Simulation summary

At the r2SCAN-D4//ωB97X-D3(BJ) level, the gas-phase dissociative electron attachment e⁻ + RuMeF2 → RuMeF⁻ + F (remark: not checked against measurements; a structure keeps a stray imaginary mode) shows a thermochemical threshold energy at 0 K of 3.28 eV.
At the r2SCAN+rVV10 on rescaled rev-vdW-DF2 geometries level, O_Ni in δ-Ni2Si(100) (Ni-terminated, 3.8 Å below the surface) (axes b < a < c, O relaxes off the site) (remark: the same calculation in rev-vdW-DF2 missed its lab check on pure metals; the clean slab may be magnetic) shows a substitution energy (O taken from gaseous H2O minus H2, Ni returned to ferromagnetic solid Ni) of 2.54 eV.
According to optB88-vdW//rev-vdW-DF2, SiF3 on Mo(321) (remark: the same calculation in rev-vdW-DF2 missed its lab check) has a formation energy (against HF(g), SiH4(g) and H2(g)) of -5.44 eV.
At the DFT (r2SCAN) level, the (-401) twin boundary in β-Ga2O3 (remark: not checked against measurements) shows a work of separation to the crystal's plain, relaxed faces of 1.97 J/m² and a work of cleaving the perfect crystal on the boundary's planes of 2.95 J/m².
At the optB88-vdW//rev-vdW-DF2 level, CH2C(N)CHO* + O* → CH2C(N)CO* + OH* on Cu(111) (remark: the same calculation in rev-vdW-DF2 missed its lab check) shows an activation barrier from the separately adsorbed reactants of 1.44 eV.
According to r2SCAN+rVV10, trisilylamine adsorbed on fluorinated monoclinic HfO2(001), with 7.6 bridging F per nm² (coverage 0.95 per nm², intact) (remark: not checked against measurements; one of several forms of this termination; the surface is metastable, as it has a lower form; at best metastable, as a reacted form is lower in r2SCAN+rVV10) has an adsorption energy (negative if bound) of -1.00 eV.
At the r2SCAN on r2SCAN+rVV10 geometries level, an N atom (in AlClH2N; bonded to 2 H and Al; accepting an H bond from N, donating an H bond to N) of the adsorbed product of the step N-AlMeCl* + NH3 → N-AlCl(NH2)* + CH4 (earlier: AlMe2Cl monomer binds at N-H and loses Me as CH4) on (0001) surface of β-Si3N4 with NH2 and NH coverages of 6.0 and 6.0 nm⁻² (coverage 0.67 per nm²) (remark: the product may have lower forms) shows a Bader charge of N (ground state) of -1.59 e, a Bader charge of N (with the core hole, counting its charge) of -1.39 e and an adsorbate's gain of Bader electrons with the core hole (which overstates the charge transfer) of 0.21.
According to r2SCAN+rVV10, antipolar orthorhombic (Pbca) ZrO2 doped with 6.25 cat.% Al, charge-compensated by oxygen vacancies on 1.56% of the O sites (clamped to the polar phase's (001) plane at +2% biaxial strain, in its own lowest orientation, one quasi-random Zr30Al2O63 cell) (remark: not checked against measurements; the polar phase is strongly distorted) has an energy relative to the polar Pca21 film of 7.6 meV per formula unit.
At the r2SCAN-D4//ωB97X-D3(BJ) level, the dissociative (e,2e) ionization of gas-phase GeCl(OH)2 to OH⁺ and neutral GeCl(OH) (remark: not checked against measurements) shows a thermochemical threshold energy at 0 K of 15.19 eV.
According to ωB97M-V//PBE0-D3(BJ), the gas-phase reaction AlH2(hfac) → AlH2 + hfac (hfac: hexafluoroacetylacetonate) (remark: not checked against measurements) has a reaction enthalpy at 298 K of 579.8 kJ/mol.
According to DD-r2SCAN, a pair made of a monovacancy and a Ga substitutional in diamond cubic silicon (in the lowest form on its migration path) (remark: the same calculation in r2SCAN missed its lab check) has a lowest principal value of the elastic dipole (positive if it expands the crystal) (charge -1, Fermi level at the valence band top) of -8.9 eV, a middle principal value of the elastic dipole (positive if it expands the crystal) (charge -1, Fermi level at the valence band top) of -2.6 eV and a highest principal value of the elastic dipole (positive if it expands the crystal) (charge -1, Fermi level at the valence band top) of -2.6 eV.
At the r2SCAN-D4/SMD//B3LYP-D4 with 12 explicit outer waters level, the aqueous-phase deprotonation [Ga(NH2OH)(H2O)5]³⁺ → [Ga(NH2OH)(OH)(H2O)4]²⁺ + H⁺ (ligand, in any protonation state: hydroxylamine) (remark: the same calculation in ωB97M-V/SMD missed its lab check; the method's mean absolute error on like measurements is 2.6 log units) shows a pKa at 25 °C of -0.6.